Computed values

Within r2SCAN, an H atom (neighbours Zn at 1.72 Å (which has 3 O), In at 1.91 Å (4 O); nearest O at 2.51 and 2.58 Å) at an O vacancy holding one H (charge -1; as H on metal; the missing O was bonded to 3 In and 1 Zn; nearest metals In at 2.1 Å, Zn at 2.3 Å, In at 2.5 Å, In at 2.8 Å and Ga at 3.0 Å) in am-InGaZnO4 (remark: such values missed their lab check, which had only other elements; a learned potential made the glass; it may ionize in a larger cell; metals trap two of the electrons, and in HSE06 such forms are almost never as stable as charge +1; includes a lasting rearrangement of the glass) is found to have a ²H quadrupole coupling constant C_Q of 0.047 MHz and a ηQ of 0.54.